DFT results

| compound | space group | case | method | remark | result |
|---|---|---|---|---|---|
| WCl5 adsorbed on bare Cu(111) | - | coverage 1.14 per nm², intact | r2SCAN+rVV10 | - | net Bader charge of the adsorbate -1.04 e; adsorbate-induced work-function shift, Δφ 0.76 eV; adsorbate spin magnetic moment from Hirshfeld partitioning (absolute value) 2.27 μB |
| ordered Hf0.5Zr0.5O2 | #7 | H_{i}-O_{i}, polar orthorhombic phase, Hf and Zr in alternate (001) planes, charge -3, atom: Hf with 8 O at 2.07 to 2.35 Å, 2.1 Å from the defect | PBEsol ΔSCF on r2SCAN geometries | such values missed their lab check, which had only other elements; the frozen core may make Hf's shifts 10 to 20% too large | Hf 4f binding energy shift with respect to the pristine bulk -0.71 eV |